Task: estimate the r2SCAN result for an O atom (bonded to 2 Ga and 1 Zn; 2.28 Å from the defect) at an O vacancy holding one H (charge -1; as H on metal; the missing O was bonded to 2 Ga and 1 Zn; nearest metals Zn at 1.4 Å, Ga at 1.4 Å, Ga at 2.0 Å, Zn at 3.4 Å and Zn at 3.7 Å) in non-crystalline InGaZnO4 formed by cooling at 3 kelvin per picosecond (remark: such values missed their lab check; a learned potential made the glass; it may ionize in a larger cell; metals trap two of the electrons, and in HSE06 such forms are almost never as stable as charge +1).
Answer: C_Q(¹⁷O) -6.37 MHz and η (EFG) 0.78